Calculated properties

formula, space group, system, theory, remark, surface energy [J/m²], experiment
LiRh2As, #225, "(110) surface plane, 10.3 Å slab", r²SCAN+rVV10, doubtful: it includes the strain energy of another functional's geometry, 1.28, -
CuZn, R-3m, "(11-20) surface, 7.9 Å film", GGA-PBE, doubtful: it includes the strain energy of another functional's geometry, 1.18, -
Pb2SeTe, #166, "(11-20) surface plane, 8.9 Å slab", PET-OMat-S (machine-learned potential), -, 0.21, -
LaPd2Sb2, #129, "(100) surface plane, 6.9 Å slab", r²SCAN, doubtful: it includes the strain energy of another functional's geometry, 0.82, -
ZnSnO3, #12, "(001) surface plane, 7.6 Å slab", GGA-PBE, -, 0.77, -
antifluorite Mg2Si, -, "(111) surface plane, 11.0 Å slab", GGA-PBEsol, -, 0.67, -
Sc2CSe, R3m, "(11-20) surface, 11.4 Å film", PET-OMAD-S (machine-learned potential), -, -0.03, -
HfSnO4, C2/m, "(100) surface, 10.5 Å film", GGA-PBE, -, 1.15, -
zinc blende GaP, #216, "(110) surface plane, 11.5 Å slab", GGA-PBEsol, -, 0.89, "surface energy 0.94 J/m² ((110) face, fracture energy, fracture experiments)"
MgO, Fm-3m, "(001) surface, 8.3 Å film", MACE-MPA-0 (machine-learned potential), -, 0.74, "surface energy 1.2 J/m² (rock-salt, (001) face)"
Rh2Al9, #14, "(001) surface plane, 13.0 Å slab", GGA-PBEsol, -, 1.76, -
WMo, #65, "(010) surface plane, 9.0 Å slab", EAM (force field), -, 2.38, -
LaMn2Si2, #139, "(101) surface plane, 11.3 Å slab", SevenNet-0 (machine-learned potential), -, 1.35, -
wurtzite CdS, P63mc, "(11-20) surface, 6.2 Å film", GGA-PBEsol, -, 0.42, -
BaYbPBr, #160, "(11-20) surface plane, 4.4 Å slab", SevenNet-l3i5+D3(BJ) (machine-learned potential), -, 0.66, -
NbMo, #65, "(010) surface plane, 11.5 Å slab", GGA-PBE, -, 2.45, -